DFT results

According to HISS, the (001) surface of La2NiS (Cmcm) (4.1 Å film) has a work function of 2.50 eV. At the DFT-PBEsol level, In3AlSb2As2 (Amm2) shows a highest Γ-point phonon frequency of the simulation cell of 308.3 1/cm and an In3AlSb4–In3AlAs4 mixing energy (Amm2 endmembers as reference) of 23.96 meV atom⁻¹. According to DFT (r2SCAN), the neutral nickel vacancy in Fe6NiGaN2 (Fm-3m) (40-atom cell, from the pure elements) has a formation energy of 0.96 eV. At the hybrid DFT (HSE06) level, a bromine dopant on a tellurium site (site 3 of 3) in Zr5Te6 (P-3m1) (1 in 18) shows a ΔE_sub of 0.46 eV. According to rVV10, a sheet of HfSeTe (C2/m) (1 layer) has a cleaving energy of 0.39 J m-2. At the DFT-PBEsol level, a cadmium dopant on a gallium site in Ca3Ag3Ga (P-1) (1 in 4) shows a ΔE_sub of 0.32 eV. At the hybrid DFT (HSE06) level, the (010) surface of Hf2N2O (P21/m) (3.4 Å film) shows an E_vac − E_CBM of 2.24 eV. According to PET-OMat-S (machine-learned potential), a vanadium dopant on a titanium site in perovskite Ti3AlC (1 in 24) has a ΔE_sub of 0.62 eV. At the r2SCAN+D3(BJ) level, W2VReS8 (Pmm2) shows a theoretical largest energy gap near the Fermi level of 0.574 eV and a theoretical energy separation between the highest filled and lowest empty states of 0.574 eV. According to r2SCAN+SOC, Y4CBiSb (Cmcm) has a N(E) within ~0.4 eV of EF of 0.687 states/eV per atom. At the DFT-PBEsol level, the neutral fluorine vacancy (site 2 of 3) in monoclinic Rb2KYF6 (40-atom cell, from the pure elements) shows a formation energy of 6.34 eV. At the MACE-MPA-0+D3(BJ) (machine-learned potential) level, Be2HgZnTe2Se2 (Cm) shows an enthalpy of formation of -0.34 eV atom⁻¹. At the MS-PBEl level, a (1 1 0) slab of WMo2Cr (P4/mmm) (4.3 Å film) shows a work function of 4.43 eV. According to rev-vdW-DF2, neutral chromium on the nitrogen site in Cr3N (P312) (24-atom cell) has a N(E) within ~0.4 eV of EF of 0.981 states/eV per atom. According to r2SCAN+D4, a (11-20) slab of MgHg3SeTe3 (R3m) (6.8 Å film) (remark: doubtful: it includes the strain energy of another functional's geometry) has an E_surf of 0.30 J m-2. According to DD-RSH-CAM, an arsenic dopant on an oxygen site (4-fold site) in orthorhombic lanthanum yttriate (1 in 24) has a theoretical largest energy gap near the Fermi level of 2.754 eV, a theoretical energy separation between the highest filled and lowest empty states of 2.040 eV, a cell spin magnetic moment of 1 μB and a maximum site-projected spin moment of 0.501 μB. At the DFT-PBEsol level, a thin (111)-oriented layer of Ti6Al2C (about 14 Å thick (on the ordered crystal's own axes)) shows a cell length a of 5.772 Å, a ⟨dNN⟩ of 2.246 Å and a geometric thickness (center to center of the outermost atoms) of 11.93 Å. At the DFT-PBEsol level, a (0 1 0) slab of Nb2Te3 (C2/m) (5.5 Å film) shows an E_surf of 0.92 J m-2. According to SevenNet-0 (machine-learned potential), SrNiSi (P213) has a volume of 21.2 Å³/atom. At the DFT (r2SCAN) level, the neutral helium interstitial in SrMg7Al5 (Cm) (26-atom cell) shows a largest displacement of a host atom of 0.287 Å. At the DFT (r2SCAN) level, Ga6AlAs7 (R3) shows a cell length a of 10.61 Å and a cell length c of 9.817 Å. According to PET-MAD-S 1.6 (machine-learned potential), a (11-20) slab of CsAcS2 (R3m) (6.6 Å film) has an E_surf of 0.71 J m-2. According to DFT-PBEsol, Ta2MoCo8Ni (P3m1) has a N(E) within ~0.4 eV of EF of 1.340 states/eV per atom, a spin polarisation of the electronic states near the Fermi level of -17.44 % and a maximum site-projected spin moment of 1.016 μB. Experiment gives HgS (phase not stated) an ionisation energy of 5.9 eV (photoelectric threshold). At the DFT-PBEsol level, the (100) surface of HgS (Pmmn) (4.2 Å film) shows an ionization energy of 5.76 eV. According to DFT-PBEsol, RbAg3CdC6N6 (P312) has a cell length a of 7.066 Å and a cell length c of 8.189 Å. According to hybrid DFT (HSE06), a lutetium dopant on a lanthanum site in La2Y2Zr3O12 (R-3) (1 in 4) has a cell length a of 5.686 Å, a cell length c of 27.01 Å, a ⟨dNN⟩ (dopant site, 6-fold coordination) of 2.269 Å and a per-atom volume change ΔV/V0 of -1.407 %. According to hybrid DFT (HSE06), NiV2O6 (C2/c) has a total magnetic moment per atom of 0.22 μ_B/atom. At the mBEEF level, a (1 0 1) slab of Nb4Sn3 (I4/mmm) (10.6 Å film) (remark: doubtful: it includes the strain energy of another functional's geometry) shows an E_surf of 1.79 J m-2. At the mBEEF level, a hafnium dopant on a niobium site in ZrNbV2Ge2 (P4mm) (1 in 4) (remark: doubtful: it includes the strain energy of another functional's geometry) shows a ΔE_sub of -0.42 eV. According to DFT-PBEsol, a (0 1 0) slab of BaSrCdPBi (Cmc21) (17.0 Å film) (remark: doubtful) has a work function of 2.30 eV. According to DFT-PBEsol, a tantalum dopant on a strontium site in SrHgPb (Cmc21) (1 in 8) has a N(E) within ~0.4 eV of EF of 0.420 states/eV per atom. According to DFT (r2SCAN), Ta5W3 (P4/mmm) has a cell length a of 3.241 Å and a cell length c of 13.03 Å.